B2GP-PLYP-D3(BJ)//ωB97X-D3(BJ) run on the gas-phase dissociative electron attachment e⁻ + ZrCl(OH)3 → Zr(OH)3 + Cl⁻ (remark: not checked against measurements) finished: thermochemical threshold energy at 0 K = 1.65 eV
B2GP-PLYP-D3(BJ)//ωB97X-D3(BJ) run on gas-phase dissociative ionization e⁻ + SnMeBr → SnBr + CH3⁺ + 2 e⁻ (remark: not checked against measurements) finished: thermochemical threshold energy at 0 K = 12.07 eV
r²SCAN-D4//ωB97X-D3(BJ) run on gas-phase reaction e + GaClI → GaCl + I⁺ + 2e (remark: not checked against measurements) finished: thermochemical threshold energy at 0 K = 11.51 eV
r²SCAN-D4//ωB97X-D3(BJ) run on gas-phase dissociative ionization e⁻ + MeCHO → CH3CO⁺ + H + 2 e⁻, parent molecule: acetaldehyde finished: thermochemical threshold energy at 0 K = 10.67 eV
PBE0-D3(BJ)//ωB97X-D3(BJ) run on gas-phase dissociative ionization e⁻ + InMe2(NSi2H6) → InMe(NSi2H6) + CH3⁺ + 2 e⁻ (remark: not checked against measurements) finished: thermochemical threshold energy at 0 K = 12.60 eV
r²SCAN-D4//ωB97X-D3(BJ) run on dipolar dissociation (DD) channel e⁻ + TaCl4I → Cl⁻ + [TaCl3I]⁺ + e⁻ (gas phase) (remark: not checked against measurements) finished: thermochemical threshold energy at 0 K = 7.02 eV
B2GP-PLYP-D3(BJ)//ωB97X-D3(BJ) run on gas-phase EI fragmentation WO2I2 + e⁻ → [WOI2]⁺ + O + 2e⁻ (remark: not checked against measurements) finished: thermochemical threshold energy at 0 K = 15.26 eV
r²SCAN-D4//ωB97X-D3(BJ) run on gas-phase dissociative ionization e⁻ + Y(tBu)Cl2 → YCl2 + tBu⁺ + 2 e⁻ (remark: not checked against measurements) finished: thermochemical threshold energy at 0 K = 9.10 eV
B2GP-PLYP-D3(BJ)//ωB97X-D3(BJ) run on gas-phase ion-pair formation e⁻ + Ta(NtBu)F → Ta(NtBu)⁺ + F⁻ + e⁻ (remark: not checked against measurements; a ground state's spin is unsure) finished: thermochemical threshold energy at 0 K = 9.49 eV
r²SCAN-D4//ωB97X-D3(BJ) run on gas-phase dissociative electron attachment e⁻ + SnMe3(NH2) → SnMe3 + NH2⁻ (remark: not checked against measurements) finished: thermochemical threshold energy at 0 K = 2.54 eV
ωB97M-V//ωB97X-D3(BJ) run on the gas-phase ion-pair formation e⁻ + CoClBr → CoCl⁺ + Br⁻ + e⁻ (remark: not checked against measurements) finished: thermochemical threshold energy at 0 K = 9.02 eV
PBE0-D3(BJ)//ωB97X-D3(BJ) run on gas-phase dissociative electron attachment e⁻ + ScCl2(NEtMe) → ScCl(NEtMe) + Cl⁻ (remark: not checked against measurements) finished: thermochemical threshold energy at 0 K = 1.74 eV
ωB97M-V//ωB97X-D3(BJ) run on the gas-phase dissociative ionization e⁻ + Ge(OH)(dmamp) → Ge(dmamp) + OH⁺ + 2 e⁻, dmamp: 1-dimethylamino-2-methyl-2-propoxo (remark: not checked against measurements) finished: thermochemical threshold energy at 0 K = 17.45 eV
CCSD(T)//ωB97X-D3(BJ) run on gas-phase dissociative electron attachment e⁻ + GeMe(OMe) → Ge(OMe)⁻ + CH3 (remark: not checked against measurements) finished: thermochemical threshold energy at 0 K = 2.12 eV
B2GP-PLYP-D3(BJ)//ωB97X-D3(BJ) run on the gas-phase dissociative ionization e⁻ + SnCl4(thf) → SnCl4 + THF⁺ + 2 e⁻, thf: tetrahydrofuran (remark: not checked against measurements) finished: thermochemical threshold energy at 0 K = 9.94 eV
ωB97M-V//ωB97X-D3(BJ) run on gas-phase dissociative electron attachment e⁻ + Ti(NMe2)2(OH)2 → Ti(NMe2)2(OH)⁻ + OH (remark: not checked against measurements; a ground state's spin is unsure; spin-contaminated) finished: thermochemical threshold energy at 0 K = 4.66 eV
ωB97M-V//ωB97X-D3(BJ) run on gas-phase dissociative electron attachment e⁻ + TeH(OEt) → TeH + OEt⁻ (remark: not checked against measurements) finished: thermochemical threshold energy at 0 K = 0.38 eV
B2GP-PLYP-D3(BJ)//ωB97X-D3(BJ) run on gas-phase dissociative ionization e⁻ + Hf(EtCp)(NMe2)3 → Hf(EtCp)(NMe2)2 + NMe2⁺ + 2 e⁻ (remark: not checked against measurements; a ground state's spin is unsure; the ion is taken intact, though it has a lower isomer) finished: thermochemical threshold energy at 0 K = 12.78 eV
B2GP-PLYP-D3(BJ)//ωB97X-D3(BJ) run on gas-phase dissociative electron attachment e⁻ + ZnH(NEt2) → ZnH⁻ + NEt2 (remark: not checked against measurements) finished: thermochemical threshold energy at 0 K = 2.38 eV
PBE0-D3(BJ)//ωB97X-D3(BJ) run on gas-phase dissociative ionization e⁻ + MePO3H2 → PO(OH)2⁺ + CH3 + 2 e⁻, parent molecule: methylphosphonic acid (remark: not checked against measurements) finished: thermochemical threshold energy at 0 K = 12.02 eV
ωB97M-V//ωB97X-D3(BJ) run on gas-phase reaction e + MoCl3Br2 → MoCl3Br + Br⁺ + 2e (remark: not checked against measurements) finished: thermochemical threshold energy at 0 K = 12.70 eV
B2GP-PLYP-D3(BJ)//ωB97X-D3(BJ) run on the gas-phase dissociative electron attachment e⁻ + SiH3(NC4H8) → SiH3⁻ + NC4H8, ligand: pyrrolidino (remark: not checked against measurements) finished: thermochemical threshold energy at 0 K = 2.53 eV
PBE0-D3(BJ)//ωB97X-D3(BJ) run on the gas-phase dissociative electron attachment e⁻ + IrO(OH)2 → IrO(OH) + OH⁻ (remark: not checked against measurements) finished: thermochemical threshold energy at 0 K = 1.51 eV
CCSD(T)//ωB97X-D3(BJ) run on gas-phase reaction e + GeH2(OH2) → GeH(OH2) + H⁺ + 2e (remark: not checked against measurements) finished: thermochemical threshold energy at 0 K = 16.61 eV